Computed values

| formula | space group | system | theory | remark | result |
|---|---|---|---|---|---|
| Si<sub>0.5</sub>Ge<sub>0.5</sub>(100) with each dimer bearing OH at its Si end and H at its Ge end, on alternating sides from dimer to dimer along the row | - | band of the antisymmetric Si-C stretch of CH3 bonded to Si (mixed with the rock of CH3 bonded to Si; 2 modes per cell) at the reacting site after the step O-H* + SiMe3(NMe2) → O-SiMe3* + HNMe2, supercell cross-section 1.2 nm² | PBEsol | not checked against measurements; one random arrangement of the alloy; the product may have lower forms | IR intensity per cell with the field normal to the surface 0.0 km/mol |
| interstitial O defect near the a-Al<sub>2</sub>O<sub>3</sub>/β-Ga<sub>2</sub>O<sub>3</sub> interface with (-201) orientation | - | 0.7 Å into the β-Ga2O3 from interface 1, bonded to 3 Ga at charge +1, bonded to 3 Ga at charge -2 | HSE06 | one site in one model; its depth differs with its charge | net spin moment, q = -1 1 Bohr magnetons; distance from the O atom to its nearest bonded neighbor, Ga, in the -1 charge state 1.982 angstrom; q<sub>IAO</sub>(O), charge state -1 -0.54 e; largest Hirshfeld atomic magnetic moment, on O, in charge state -1 0.65 Bohr magnetons |
| cubic GaP | - | complex of a cadmium substitutional on gallium and a vacancy on the phosphorus sublattice (Cd<sub>Ga</sub>–V<sub>P</sub>), charge +1, spin 1/2, about Cs symmetry, nucleus: Cd with 3 P at 2.49 Å, part of the defect, 3.96 Å from the atom with the most spin | HSE06 | this charge is never the stable one; the isotropic part lacks core polarization | cadmium-111 principal hyperfine constant smallest in magnitude -52.5 MHz; intermediate-magnitude principal value of the ¹¹¹Cd hyperfine tensor -52.6 MHz; principal component of the ¹¹¹Cd A tensor largest in absolute value -133 MHz |
| β-Si3N4 | P63/m | B on Si's site next to Hf on Si's site, charge 0, spin 1/2, about Cs symmetry, nucleus: B with 4 N at 1.56 to 1.69 Å, part of the defect, 1.59 Å from the atom with the most spin | DD-PBE0 on HSE06 geometries | - | isotropic ¹¹B hyperfine coupling constant -17.7 MHz; ¹¹B anisotropic hyperfine constant b (A∥ = a + 2b) 2.09 MHz; ¹¹B nuclear quadrupole coupling eQV_zz/h -0.84 MHz; ∫(ρ↑ − ρ↓) dV over the atom's Voronoi cell -0.011 electrons |
| reaction CoH(PF<sub>3</sub>)<sub>4</sub>(g) + 4/3 O<sub>3</sub>(g) → Co(cr) + 4 POF<sub>3</sub>(g) + 1/2 H<sub>2</sub>(g) | - | - | r²SCAN+rVV10//rev-vdW-DF2 | this method missed its lab check, putting depositions too far uphill | reaction energy (electronic) -12.07 eV; Gibbs free energy change at 200 °C for gaseous reactants and products each at 1 bar -13.41 eV; Gibbs free energy change at 300 °C for gaseous reactants and products each at 1 bar -13.68 eV; Gibbs free energy change at 400 °C for gaseous reactants and products each at 1 bar -13.94 eV |
| a single Ge adatom on 4H-SiC(0001), with one H on each top Si atom | - | - | r²SCAN+rVV10 | not checked against measurements; the adatom is metastable, as it's lower once it enters or rearranges the surface; it has partly or wholly broken a bond of the surface | ΔE<sub>ads</sub> from the free atom (negative = exothermic) -1.540 eV |
| gaseous W(CO)4(PMe3)⁻ | - | doublet, anion of: tetracarbonyl(trimethylphosphine)tungsten | ωB97X-D3(BJ) | - | highest Hirshfeld spin population on one carbonyl ligand 0.27; Hirshfeld-integrated spin density ρ<sub>s</sub> on the PMe3 group 0.08 |
| heavily cadmium-doped GaSb (F-43m, 1.1×10²¹ dopant atoms/cm³ on 6.25% of the gallium sites) | - | periodic impurity array (q = 0), undoped r2SCAN+rVV10 latt. params., w/o SOC | TASK on r²SCAN geometries | the same calculation in HSE06 missed its lab check | optical band gap widening 0.674 eV; hole optical mass 0.342 m₀; unscreened free-carrier plasma energy 2.10 eV |
| Ta–O bond cleavage in TaO(OH)<sub>2</sub>-OTaO(OH)<sub>2</sub> (a cluster model of Ta<sub>2</sub>O<sub>5</sub>) by OH⁻ in aqueous solution | - | 1 M etchant, no further explicit water, hydrolysis | B3LYP-D4/C-PCM | this method missed its lab check; rough, as its top isn't a saddle; the metal has fewer neighbors than in many solids, so may react far more easily than its film; the metal may hold too few waters; with so few waters the barrier may be far off; ωB97M-V's barriers on metals are below measured ones; forms with a further bridge, which can be much lower, were left out | free-energy increase ΔG at 25 °C between the two states identified by ωB97M-V as setting the barrier 43.7 kJ/mol |
| substitutional Ti on a Si site at the C54 TiSi<sub>2</sub>(001)/Ru(0001) coincidence interface | - | one antisite atom per 0.79 nm², matched at 1:3 surface cells, rotated by 29.9°, Ru strained by 2% and 1.4%, with a the shortest axis and c the longest | r2SCAN | this method missed its lab check; an idealized interface, with no sites tried inside the Ru; the conductor would break within itself first | Rice–Wang ΔW<sub>sep</sub> per antisite atom, antisite on the Ru fracture surface (negative = embrittling) -0.26 eV |
| gas-phase dissociative electron attachment e⁻ + Ge(hmds)2 → Ge(hmds)⁻ + hmds | - | hmds: bis(trimethylsilyl)amido | ωB97M-V//ωB97X-D3(BJ) | not checked against measurements | thermochemical reaction threshold ΔE(0 K) 2.82 eV |
| single-layer WS<sub>2</sub> on top of polar single-layer α-In<sub>2</sub>Se<sub>3</sub> | - | (√7×√7)R19° on (2×2) supercells, strain on the polar layer, polarization reversed from away from WS<sub>2</sub> to toward WS<sub>2</sub> | rev-vdW-DF2 | not checked against measurements | shift of the electrostatic potential in the vacuum above relative to that in the vacuum below 2.003 V; variation of the conduction band offset (CBO), taken as WS<sub>2</sub> minus the polar layer -0.905 eV; change in the average electrostatic potential at the WS<sub>2</sub> atoms relative to that at the polar-layer atoms 0.929 V |
| zinc-blende CdTe | F-43m | In on Cd's site next to P on Te's site, charge 0, C3v symmetry | RPBE at r²SCAN's lattice | - | P-In bond distance at the defect in the 64-site cell with one k-point 2.527 angstrom |
| CH<sub>3</sub>CH(CH<sub>3</sub>)OH* → CH<sub>3</sub>C(CH<sub>3</sub>)OH* + H* step on the (0001) facet of Ru precovered with 2.9 TMM per nm² | - | 1.02 nm² cell, tmm: trimethylenemethane | harmonic transition-state theory on optB88-vdW//rev-vdW-DF2 | the same calculation in rev-vdW-DF2 missed its lab check on clean surfaces' barriers; may be too fast, as any rise to the separated fragments isn't counted | log10 of the forward rate constant in s⁻¹ at 200 °C -4.6; log10 of the forward rate constant in s⁻¹ at 300 °C -2.0; log10 of the forward rate constant in s⁻¹ at 400 °C -0.2; log10 γ (reaction probability per gas-phase collision with the surface, no blocking by the layer, 300 °C) -14.0 |
| bare Ti(0001) | - | surface Ti atom (bonded to 9 Ti, and to 2 Cl of the adsorbate; 0.2 Å above the adsorbate-free surface's top heavy atom) beside reacted HfCl4 (split into Cl2Hf (on Ti) and 2 × Cl (on Ti)), coverage 0.84 per nm² | RPBE ΔSCF on r²SCAN+rVV10 geometries | its lab check passed, but had no case like this; other products may be lower | Ti 2p3/2 core-level binding energy (CLBE, Fermi-level reference, aligned to one measured peak) 453.85 eV; Ti 2p3/2 CLS relative to the substrate component 0.12 eV |
| wurtzite AlN | - | titanium substitutional on aluminum (Ti<sub>Al</sub>), defect conc. 1E20/cm3, q = -1, 2 unpaired e⁻, directional avg., excl. free-carrier scattering | r²SCAN + T-matrix and Boltzmann transport | this method missed its lab check on dopants that give free carriers; the defect's scattering is probably a little low; leaves out scattering by the defect's spin or reorientation | relative reduction in κ<sub>ph</sub> (300 K) 55 %; Δ(1/κ) at 300 K 3.5 m K/kW |
| MgO | No. 225 | complex of a fluorine substitutional on oxygen and a gallium substitutional on magnesium (F<sub>O</sub>–Ga<sub>Mg</sub>), charge +1, spin 1/2, about C4v symmetry, nucleus: O with 5 Mg at 2.09 to 2.13 Å and 1 Ga at 2.15 Å, 2.15 Å from the atom with the most spin, mean of 4 alike | HSE06 | this charge is never the stable one | ¹⁷O principal hyperfine coupling constant (smallest in magnitude) -94.8 MHz; intermediate-magnitude principal value of the ¹⁷O hyperfine tensor -94.8 MHz; largest-magnitude principal value of the ¹⁷O hyperfine tensor -133 MHz; core contribution to the ¹⁷O Fermi contact term 8.89 MHz |
| bare molybdenum (110) substrate | - | band of the rock of CH3 bonded to Si (mixed with the rock of CH3 bonded to Mo and Si; the lower in wavenumber of 2 such; one mode per cell) at the reacting site after the step SiMe3(NMe2) → SiMe3* + NMe2*, supercell cross-section 1.1 nm² | r²SCAN+rVV10 | such values missed their lab check in r2SCAN+rVV10; the product may have lower forms | harmonic normal-mode frequency 725 cm-1; harmonic wavenumber with deuterium substituted for hydrogen 533 cm-1 |
| interstitial hydrogen near the interfaces of a ZrO<sub>2</sub>/SiO<sub>2</sub> bilayer dielectric on Si(001) | - | 0.3 Å into the amorphous SiO2 from interface 4, the lower (001) face of Si against SiO2, bonded to 1 O at charge +1, bonded to 1 Si at charge -1, Fermi level at the VBM of Si, against H2 molecules | r2SCAN | one site in one model; not checked against measurements | E<sub>form</sub>(q = 0) 1.44 eV |
| the reaction CH3CHCHCH2* → CH2CHCHCH2* + H* on Ir(100) | - | - | optB88-vdW//rev-vdW-DF2 | the same calculation in rev-vdW-DF2 missed its lab check | intrinsic activation energy of the surface step, from the adsorbed reactant 0.46 eV |
| interstitial H near the interface of SiO2 on relaxed Si0.75Ge0.25(001) | - | within amorphous SiO<sub>2</sub>, 5.8 Å off interface 2, attached to 1 O in charge state q = +1, to 1 Si in charge state q = -1 | HISS | one site in one model; its depth differs with its charge; the same calculation in HSE06 missed its lab check | +1/-1 CTL relative to the Si<sub>0.75</sub>Ge<sub>0.25</sub> VBM 0.72 eV |
| hydroxyl-covered hexagonal La<sub>2</sub>O<sub>3</sub>(0001) bearing 10.0 OH groups per square nanometer | - | surface O atom (bonded to 3 La, and to Si of the adsorbate; 0.1 Å below the adsorbate-free surface's top heavy atom) beside reacted SiMe3Cl (split into C3H9Si (on O) and Cl (on La)), 0.83 nm⁻² coverage | r²SCAN on r²SCAN+rVV10 geometries | one of several forms of this termination; the surface is metastable, as it has a lower form; other products may be lower | atoms-in-molecules (AIM) charge on O in the ground state -1.56 e |
| a-Al<sub>2</sub>O<sub>3</sub>/a-InGa<sub>3</sub>Zn<sub>2</sub>O<sub>8</sub> stack | - | Al atom (bonded to 4 O at 1.79 to 2.11 Å and 1 N at 1.84 Å; bonded to the added N; 3.6 Å into the amorphous Al2O3 from the interface) at an O vacancy with added N (charge -1; 5.4 Å into the amorphous Al2O3 from the interface) in a stack | HSE06 | one small model of the interface; includes a wider rearrangement of the stack | ground-state intrinsic atomic orbital (IAO) charge on the aluminum atom 1.25 e |
| adsorbate-free Nb(110) surface | - | ordered monolayer of the amine C8H19N (R-NH2 → RNH2*, R = octyl), Γ = 3.72 molecules nm⁻², 2/cell | rev-vdW-DF2 | this kind of calculation missed its lab check; such changes were mostly too negative | change in work function after coating (Δφ) -2.34 eV |
| ZB InP | - | complex of a nitrogen substitutional on phosphorus and an oxygen substitutional on phosphorus (N<sub>P</sub>–O<sub>P</sub>), charge -1, C1 but nearly Cs symmetry, atom: the defect's O, with 3 In as neighbours | r2SCAN | - | Einstein frequency along the stiffest axis (all other atoms fixed) 425 cm-1; Einstein wavenumber along the intermediate principal axis (all other atoms fixed) 368 cm-1; Einstein wavenumber along the softest principal axis (all other atoms fixed) 147 cm-1 |
| amorphous ternary oxide containing indium and gallium in a mole ratio of 1 to 5 | - | Ga atom (with a share of the trapped electrons; neighbours O at 1.91, 1.92 and 1.95 Å; nearest metal In at 2.66 Å; 1.57 Å from the defect) at an O vacancy holding one H (charge -1; as H on metal; the missing O was bonded to 1 In and 2 Ga; nearest metals Ga at 1.6 Å, In at 1.7 Å, Ga at 2.2 Å, Ga at 3.3 Å and In at 3.4 Å) | LAK ΔSCF on r²SCAN geometries | not checked against measurements; a learned potential made the glass; metals trap two of the electrons, and in HSE06 such forms are almost never as stable as charge +1; includes a lasting rearrangement of the glass; without the cell's charged background, about 0.2 eV higher per unit of positive charge | Ga 2p binding energy relative to the average for gallium in the defect-free film -0.49 eV |
| AlCTi<sub>2</sub> | No. 194 | rhodium interstitial migration | r2SCAN | - | magnetic moment of Rh in the lowest-energy state 0 Bohr magnetons; defect-induced volume change upon relaxation, lowest-energy state 9.5 Å^3; minimum Rh-Al distance in the ground state 2.31 angstrom; minimum Rh-Ti distance in the ground state 2.60 angstrom |
| Si<sub>46</sub>N<sub>32</sub>C<sub>26</sub>H<sub>28</sub> model of a-SiCN:H at 21 at% H | - | reaction Si-H + H2 → Si-H + H2 of one molecule with one Si-H bond, for one 1.46 Å bond taken because it yields a low product, the attacked Si being bonded to 1 H, 2 N and 1 C and the leaving H to 1 Si | r²SCAN on r²SCAN+rVV10 geometries | not checked against measurements; the glass is a bond-switching model; this glass's gap and easiest reactions may be those of defects | pre-reaction complex (PRC) formation energy from the free gas molecule and the empty glass host -0.05 eV |
| monolayer α-In<sub>2</sub>Se<sub>3</sub>-type AlGaTe<sub>3</sub> whose planes run Te, Al, Te, Ga, Te from the bottom | - | reversed state with the fourfold cation uppermost, in-plane lattice held at the polar value, polar state having the fourfold cation beneath | PBEsol | not checked against measurements; the gap closes away from the polar form, so it's sensitive to the k-mesh; the polar form is unstable | total energy referenced to the polar state -402.60 meV per 5-atom cell |
| corundum-type Ga<sub>2</sub>O<sub>3</sub> | - | nitrogen substitutional on oxygen (N<sub>O</sub>), 1E20 defects/cm3 of charge +5, N shifted off its lattice site (interstitial-like, adjacent vacancy), no phonon scattering by carriers, direction-averaged | r²SCAN + T-matrix and Boltzmann transport | this method missed its lab check on dopants that give free carriers; the defect's scattering is probably a little low | relative reduction in κ<sub>ph</sub> (300 K) 36 %; Δ(1/κ) at 300 K 35 m K/kW |
| bond scission of adsorbed CH<sub>2</sub>CHCH that gives C<sub>2</sub>H<sub>2</sub>* and CH<sub>2</sub>* on the Al-terminated (100) surface of NiAl | - | - | rev-vdW-DF2 | not checked against measurements | reaction energy at infinite separation of the adsorbed species -0.36 eV |
| hydroxylated α-Al2O3(1-102), with 4.1 terminal OH and 4.1 bridging OH per nm² | - | surface Al atom (bonded to 6 O; 1.7 Å below the adsorbate-free surface's top heavy atom) beside reacted HBr (split into Br (on Al) and H (on O)), coverage 0.82 per nm² | r²SCAN ΔSCF on r²SCAN+rVV10 geometries | its lab check passed, but had no case like this; other products may be lower | Al 2p3/2 CLS relative to the substrate component 0.29 eV; ΔBE_initial(Al 2p3/2) vs. substrate peak 0.05 eV; screening component of the substrate-referenced aluminum 2p3/2 binding-energy shift 0.24 eV |